{"formula": "4H-carborundum", "sg": "No. 186", "case": "C–H complex (C_Si–H_i), at a hexagonal (h) Si lattice site, total spin moment 0 μB in the +1 charge state and 1 μB in the 0 charge state, a metastable rather than ground state in the +1 charge state", "xc": "DD-r2SCAN", "remark": "such values missed their lab check", "Franck–Condon shift dFC in charge state +1, from the geometry of charge state 0 [eV]": 0.35, "Huang–Rhys factor on the q = +1 potential energy surface, starting from the q = 0 structure": 4.1, "ħω_eff, charge state q = +1, along the +1/0 configuration coordinate [meV]": 80, "Franck–Condon shift dFC in charge state 0, from the geometry of charge state +1 [eV]": 0.34, "Huang–Rhys factor on the q = 0 potential energy surface, starting from the q = +1 structure": 4.0, "ħω_eff, charge state q = 0, along the +1/0 configuration coordinate [meV]": 78}
{"formula": "α-Al2O3", "sg": "R-3c", "case": "Fe on Al's site, net spin 5 μB at charge 0 and 4 μB at charge -1", "xc": "DD-r2SCAN", "remark": "such values missed their lab check", "Franck–Condon shift dFC in charge state 0, from the geometry of charge state -1 [eV]": 1.21, "Huang–Rhys factor on the q = 0 potential energy surface, starting from the q = -1 structure": 14, "ħω_eff, charge state q = 0, along the 0/-1 configuration coordinate [meV]": 76, "Franck–Condon shift dFC in charge state -1, from the geometry of charge state 0 [eV]": 1.21, "Huang–Rhys factor on the q = -1 potential energy surface, starting from the q = 0 structure": 15, "ħω_eff, charge state q = -1, along the 0/-1 configuration coordinate [meV]": 74}
{"formula": "aluminium nitride", "case": "Cd-for-Al substitution (Cd_Al), M_tot = 2 μ_B at q = +1, M_tot = 1 μ_B at q = 0", "xc": "DD-r2SCAN", "remark": "such values missed their lab check", "Franck–Condon shift dFC in charge state +1, from the geometry of charge state 0 [eV]": 0.55, "Huang–Rhys factor on the q = +1 potential energy surface, starting from the q = 0 structure": 9.7, "ħω_eff, charge state q = +1, along the +1/0 configuration coordinate [meV]": 44, "Franck–Condon shift dFC in charge state 0, from the geometry of charge state +1 [eV]": 0.61, "Huang–Rhys factor on the q = 0 potential energy surface, starting from the q = +1 structure": 9.9, "ħω_eff, charge state q = 0, along the +1/0 configuration coordinate [meV]": 50}
{"formula": "monoclinic HfO2", "sg": "P21/c", "case": "Nb on Hf's site next to a vacancy of O, on the O site with 3 Hf neighbours at a mean 2.08 Å, net spin 0 μB at charge +3 and 1 μB at charge +2", "xc": "HSE06 hybrid DFT", "remark": "the pair isn't bound at some charges; such values missed their lab check", "Franck–Condon shift dFC in charge state +3, from the geometry of charge state +2 [eV]": 1.10, "Huang–Rhys factor on the q = +3 potential energy surface, starting from the q = +2 structure": 28, "ħω_eff, charge state q = +3, along the +3/+2 configuration coordinate [meV]": 33, "Franck–Condon shift dFC in charge state +2, from the geometry of charge state +3 [eV]": 1.12, "Huang–Rhys factor on the q = +2 potential energy surface, starting from the q = +3 structure": 27, "ħω_eff, charge state q = +2, along the +3/+2 configuration coordinate [meV]": 36}
{"formula": "beta-trisilicon tetranitride", "sg": "No. 176", "case": "N self-interstitial (N_i), total spin moment of 1 μB in the -2 charge state and 0 μB in the -3 charge state, with a metastable structure in the -3 charge state", "xc": "DD-r2SCAN", "remark": "one charge is never the lowest (negative U); such values missed their lab check", "Franck–Condon shift dFC in charge state -2, from the geometry of charge state -3 [eV]": 1.32, "Huang–Rhys factor on the q = -2 potential energy surface, starting from the q = -3 structure": 18, "ħω_eff, charge state q = -2, along the -2/-3 configuration coordinate [meV]": 68, "Franck–Condon shift dFC in charge state -3, from the geometry of charge state -2 [eV]": 1.48, "Huang–Rhys factor on the q = -3 potential energy surface, starting from the q = -2 structure": 20, "ħω_eff, charge state q = -3, along the -2/-3 configuration coordinate [meV]": 71}
{"formula": "wurtzite GaN", "sg": "P63mc", "case": "Ge on N's site, net spin 0 μB at charge +5 and 1 μB at charge +4, in a metastable form at charge +4", "xc": "HISS", "remark": "it has rearranged away from the named sites; the same atoms are lower as another defect; one charge is never the lowest (negative U); an unsure charge correction; such values missed their lab check", "Franck–Condon shift dFC in charge state +5, from the geometry of charge state +4 [eV]": 1.46, "Huang–Rhys factor on the q = +5 potential energy surface, starting from the q = +4 structure": 46, "ħω_eff, charge state q = +5, along the +5/+4 configuration coordinate [meV]": 30, "Franck–Condon shift dFC in charge state +4, from the geometry of charge state +5 [eV]": 1.57, "Huang–Rhys factor on the q = +4 potential energy surface, starting from the q = +5 structure": 48, "ħω_eff, charge state q = +4, along the +5/+4 configuration coordinate [meV]": 31}
{"formula": "rutile germanium oxide", "case": "Ti-for-Ge substitution (Ti_Ge), M_tot = 0 μ_B at q = 0, M_tot = 1 μ_B at q = -1", "xc": "HSE06 hybrid DFT", "remark": "such values missed their lab check", "Franck–Condon shift dFC in charge state 0, from the geometry of charge state -1 [eV]": 0.86, "Huang–Rhys factor on the q = 0 potential energy surface, starting from the q = -1 structure": 11, "ħω_eff, charge state q = 0, along the 0/-1 configuration coordinate [meV]": 72, "Franck–Condon shift dFC in charge state -1, from the geometry of charge state 0 [eV]": 0.84, "Huang–Rhys factor on the q = -1 potential energy surface, starting from the q = 0 structure": 11, "ħω_eff, charge state q = -1, along the 0/-1 configuration coordinate [meV]": 70}
{"formula": "cubic diamond (carbon)", "case": "Be on a lattice site (Be_C), M_tot = 2 μ_B at q = 0, M_tot = 1 μ_B at q = -1", "xc": "DD-r2SCAN", "remark": "the spin is unsure; such values missed their lab check", "Franck–Condon shift dFC in charge state 0, from the geometry of charge state -1 [eV]": 0.28, "Huang–Rhys factor on the q = 0 potential energy surface, starting from the q = -1 structure": 2.6, "ħω_eff, charge state q = 0, along the 0/-1 configuration coordinate [meV]": 106, "Franck–Condon shift dFC in charge state -1, from the geometry of charge state 0 [eV]": 0.26, "Huang–Rhys factor on the q = -1 potential energy surface, starting from the q = 0 structure": 2.1, "ħω_eff, charge state q = -1, along the 0/-1 configuration coordinate [meV]": 123}
{"formula": "β-Ga2O3", "sg": "C2/m", "case": "Cr on Ga's site, on the Ga site with 6 O neighbours at a mean 2.00 Å, net spin 1 μB at charge +2 and 2 μB at charge +1, in a metastable form at charge +2", "xc": "HISS", "remark": "may be a broken-symmetry spin state; such values missed their lab check", "Franck–Condon shift dFC in charge state +2, from the geometry of charge state +1 [eV]": 1.16, "Huang–Rhys factor on the q = +2 potential energy surface, starting from the q = +1 structure": 32, "ħω_eff, charge state q = +2, along the +2/+1 configuration coordinate [meV]": 31, "Franck–Condon shift dFC in charge state +1, from the geometry of charge state +2 [eV]": 1.57, "Huang–Rhys factor on the q = +1 potential energy surface, starting from the q = +2 structure": 39, "ħω_eff, charge state q = +1, along the +2/+1 configuration coordinate [meV]": 36}
{"formula": "elemental silicon", "case": "Sn–H complex (Sn_Si–H_i), total spin moment of 0 μB in the +1 charge state and 1 μB in the 0 charge state, with a metastable structure in the +1 charge state", "xc": "r2SCAN meta-GGA", "remark": "one charge is never the lowest (negative U); one charge would lose its carrier to a band; such values missed their lab check", "Franck–Condon shift dFC in charge state +1, from the geometry of charge state 0 [eV]": 0.05, "Huang–Rhys factor on the q = +1 potential energy surface, starting from the q = 0 structure": 3.1, "ħω_eff, charge state q = +1, along the +1/0 configuration coordinate [meV]": 16, "Franck–Condon shift dFC in charge state 0, from the geometry of charge state +1 [eV]": 0.06, "Huang–Rhys factor on the q = 0 potential energy surface, starting from the q = +1 structure": 3.5, "ħω_eff, charge state q = 0, along the +1/0 configuration coordinate [meV]": 19}
{"formula": "zinc-blende SiGe", "sg": "F-43m", "case": "Cd on Si's site, an ordered alloy, net spin 2 μB at charge 0 and 1 μB at charge -1", "xc": "HISS", "remark": "the spin is unsure; such values missed their lab check", "Franck–Condon shift dFC in charge state 0, from the geometry of charge state -1 [eV]": 0.12, "Huang–Rhys factor on the q = 0 potential energy surface, starting from the q = -1 structure": 7.6, "ħω_eff, charge state q = 0, along the 0/-1 configuration coordinate [meV]": 16, "Franck–Condon shift dFC in charge state -1, from the geometry of charge state 0 [eV]": 0.17, "Huang–Rhys factor on the q = -1 potential energy surface, starting from the q = 0 structure": 8.3, "ħω_eff, charge state q = -1, along the 0/-1 configuration coordinate [meV]": 20}
{"formula": "A-lanthanum(III) oxide", "case": "Y-for-La substitution (Y_La), M_tot = 0 μ_B at q = 0, M_tot = 1 μ_B at q = -1", "xc": "DD-r2SCAN", "remark": "from an extrapolated curve; such values missed their lab check", "Franck–Condon shift dFC in charge state -1, from the geometry of charge state 0 [eV]": 0.90, "Huang–Rhys factor on the q = -1 potential energy surface, starting from the q = 0 structure": 30}
{"formula": "α-quartz silicon dioxide", "case": "missing Si atom (V_Si), total spin moment of 0 μB in the 0 charge state and 1 μB in the -1 charge state, with a metastable structure in the -1 charge state", "xc": "DD-r2SCAN", "remark": "a lower electronic state was found; one charge is never the lowest (negative U); such values missed their lab check", "Franck–Condon shift dFC in charge state 0, from the geometry of charge state -1 [eV]": 4.42}
{"formula": "indium gallium zinc oxide", "sg": "No. 10", "case": "interstitial F (F_i), ordered cation arrangement, net magnetization 3 μB (q = +2), 2 μB (q = +1), local-minimum rather than ground-state structure for q = +1", "xc": "r2SCAN meta-GGA", "remark": "the same atoms are lower as another defect; one charge would lose its carrier to a band; depends on the cell's size; such values missed their lab check", "Franck–Condon shift dFC in charge state +2, from the geometry of charge state +1 [eV]": 0.28, "Huang–Rhys factor on the q = +2 potential energy surface, starting from the q = +1 structure": 5.0, "ħω_eff, charge state q = +2, along the +2/+1 configuration coordinate [meV]": 17, "Franck–Condon shift dFC in charge state +1, from the geometry of charge state +2 [eV]": 0.29, "Huang–Rhys factor on the q = +1 potential energy surface, starting from the q = +2 structure": 5.2, "ħω_eff, charge state q = +1, along the +2/+1 configuration coordinate [meV]": 19}